[r2SCAN with HSE06 band edges] GeSi₃ [No. 115], Au incorporated on the Si sublattice (AuSi), ordered alloy, Wyckoff position 2g with 2 Si and 2 Ge neighbors at an average distance of 2.38 Å (remark: such peaks were too low in GaN; this method missed its lab check on levels): emission peak if radiative (electron capture at charge +1) = 0.57 eV
[hybrid DFT (HSE06)] two H trapped at one O vacancy in amorphous In–Ga–Zn–O with an In:Ga:Zn cation ratio of 3:1:1 (remark: a learned potential made the glass; not checked against measurements): standard deviation over sites of the lowest single-hop barrier (charge 0, H moves among the metals) = 0.32 eV, standard deviation over sites of the lowest single-hop barrier (charge 0, from two H on metals to one H on metal and a hydroxyl) = 0.39 eV
[scalar-relativistic r2SCAN] an isolated pair of neutral O and Kr atoms, lowest electronic state found, relative to the separate atoms (remark: not checked against measurements): interaction energy (0.15 Å apart) = 9611.1 eV, interaction energy (0.2 Å apart) = 5568.0 eV, interaction energy (0.25 Å apart) = 3593.0 eV, interaction energy (0.3 Å apart) = 2383.3 eV, interaction energy (0.35 Å apart) = 1625.1 eV, interaction energy (0.4 Å apart) = 1141.8 eV
[r2SCAN+rVV10] methylated a-SiO₂ representing SiOCH, with surface densities of 2.8 nm⁻² for Si-CH₃ and 1.4 nm⁻² for OH, inhibitor layer of FC6H4NH2 (bound by FC6H4NH2 → C6H5NF* + H*, opening a bond of the surface), surface cell area 1.45 nm² (remark: this method missed its lab check on layers' densities and losses; one patch of a glass that a learned potential made; the slab may have a lower form; this layer may not form): saturation coverage (until sites run out or further molecules gain over 0.7 eV less than the first) = 3.4 molecules per nm²
[DD-RSH-CAM] bixbyite Y₂O₃, Ta incorporated on the Y sublattice (TaY), Wyckoff position 24d, coordinated by 6 O at an average distance of 2.28 Å (remark: a charge may not be stable): emission width at 300 K (hole capture at charge +1) = 0.76 eV
[rev-vdW-DF2//r2SCAN+rVV10] clean Co(0001), acetylacetone (enol) adsorbed, surface cell area 0.84 nm² (remark: this method missed its lab check on desorption): molecular adsorption energy (negative if bound) = -1.01 eV
[binary-encounter-Bethe (BEB) theory on Hartree-Fock orbitals with an ωB97M-V threshold] gaseous NbMe2, name: dimethylniobium (remark: not checked against measurements; Hartree-Fock's electronic state may differ from DFT's): total electron-impact ionization cross section at 8 eV = 0.233 Å², total electron-impact ionization cross section at 10 eV = 0.799 Å², total electron-impact ionization cross section at 12 eV = 1.77 Å², total electron-impact ionization cross section at 15 eV = 3.33 Å², total electron-impact ionization cross section at 20 eV = 6.21 Å², total electron-impact ionization cross section at 30 eV = 9.63 Å²
[r2SCAN on HSE06 geometries] HfSiO4 [I41/amd], P on Si's site, charge 0, spin 1/2, about C2 symmetry, nucleus: O with 1 Si at 1.63 Å and 2 Hf at 2.12 to 2.26 Å, 3.31 Å from the atom with the most spin, mean of 2 alike (remark: this charge is never the stable one): quadrupole coupling eQVzz/h of ¹⁷O = -2.52 MHz, net spin on the atom (in its Voronoi cell) = 0.015 electrons
[r2SCAN-D4//ωB97X-D3(BJ)] GeCl₃⁻ formation through loss of neutral OH in DEA to gaseous GeCl₃(OH) (remark: not checked against measurements): thermochemical threshold energy at 0 K = 0.24 eV
[rev-vdW-DF2//r2SCAN+rVV10] amorphous Si₃N₄ with surface densities of 4.3 NH₂ and 4.3 NH per nm², reaction NH2* + CF3COOH → O2CCF3* + NH3, surface cell area 1.16 nm² (remark: not checked against measurements; its edge-sharing tetrahedra may be unusually reactive; one patch of a glass that a learned potential made; the slab has a lower form): reaction energy (from the separated reactants to the adsorbed products) = -1.20 eV, reaction energy (from the separated reactants to the separated products) = -0.74 eV, desorption energy of the gaseous product = 0.47 eV
[PBEsol on HSE06 geometries] monoclinic ZrO₂ [No. 14], Zr vacancy (VZr), charge -3, spin 1/2, about C1 symmetry, nucleus: Zr with 7 O at 1.92 to 2.32 Å, 2.12 Å from the atom with the most spin (remark: this charge is never the stable one; the isotropic part is numerically unsure by about 3 MHz; the isotropic part lacks core polarization): isotropic ⁹¹Zr hyperfine coupling a = 8.97 MHz
[r2SCAN-D4//ωB97X-D3(BJ)] TiBr₄···(CH₃)₂NNH₂ reactant complex on the gas-phase protonolysis pathway to Ti(CH₃N(CH₃)NH)Br₃ + HBr, spin singlet (remark: not checked against measurements): enthalpy at 298 K relative to the separated reactants = -56.2 kJ/mol